Simulation summary

[r²SCAN] sodium tantalum niobium oxide (Na₃TaNb₂O₆) (P6₃/mmc): shear modulus = 114 GPa, Young's modulus = 279 GPa
[r²SCAN] Ca₇Si₃O (Cmcm): shear modulus = 25 GPa, Young's modulus = 64 GPa
[r2SCAN+rVV10] barium magnesium silicide (BaMgSi) (P4/nmm): shear modulus = 26 GPa, Young's modulus = 63 GPa
[r2SCAN+rVV10] Ca₉Sn₃Si₄O₁₆I₈ (P1): shear modulus = 15 GPa, Young's modulus = 41 GPa
[r²SCAN] Hf₂BAs (P6₃/mmc): shear modulus = 98 GPa, Young's modulus = 243 GPa
[r2SCAN+rVV10] PrRhO3 (Pnma): shear modulus = 68 GPa, Young's modulus = 183 GPa
[r²SCAN] BeSiSe₃ (Cc): shear modulus = 31 GPa, Young's modulus = 74 GPa
[r²SCAN] zirconium cobalt boride (Zr₂Co₆B) (Fm3̄m): shear modulus = 90 GPa, Young's modulus = 236 GPa
[r2SCAN+rVV10] Hf₃TeSe₂ (P6̄2m): shear modulus = 76 GPa, Young's modulus = 190 GPa
[r2SCAN+rVV10] cesium dysprosium zinc telluride (CsDyZnTe₃) (Cmcm): shear modulus = 15 GPa, Young's modulus = 37 GPa
[r²SCAN] La-Zn-Ga compound LaZn₂Ga₂ (I4/mmm): shear modulus = 53 GPa, Young's modulus = 130 GPa
[r²SCAN] half-Heusler YAuSn: shear modulus = 46 GPa, Young's modulus = 117 GPa
[r2SCAN+rVV10] yttrium silver antimonide (Y₃Ag₃Sb₄) (I4̄3d): shear modulus = 39 GPa, Young's modulus = 101 GPa
[r²SCAN] Y-Tc compound YTc₂ (C2/c): shear modulus = 22 GPa, Young's modulus = 63 GPa
[r²SCAN] pyrite-type NiSe2 (Pa-3): shear modulus = 55 GPa, Young's modulus = 133 GPa
[r2SCAN+rVV10] K₃As₆P (P4₁): shear modulus = 7 GPa, Young's modulus = 19 GPa
[r2SCAN+rVV10] hafnium telluride (Hf₃Te₄) (P6₃/m): shear modulus = 33 GPa, Young's modulus = 83 GPa
[r²SCAN] silver oxide (AgO) (Pm3̄n): shear modulus = 9 GPa, Young's modulus = 27 GPa
[GGA-PBEsol] HfZrBe4 (P6/mmm): shear modulus = 105 GPa, Young's modulus = 248 GPa
[r2SCAN+rVV10] NaAsS₂ (Cc): shear modulus = 12 GPa, Young's modulus = 30 GPa
[r2SCAN+rVV10] TlMg₂SbO₆ (R3): shear modulus = 78 GPa, Young's modulus = 200 GPa
[r²SCAN] nickel indium nitride (Ni₃InN) (Pm3̄m): shear modulus = 72 GPa, Young's modulus = 194 GPa
[r²SCAN] titanium tungsten nitride (TiWN₂) (P4/mmm): shear modulus = 129 GPa, Young's modulus = 343 GPa
[r²SCAN] LiSr₂La₃Al₂Ta₂O₁₅ (R3̄c): shear modulus = 76 GPa, Young's modulus = 197 GPa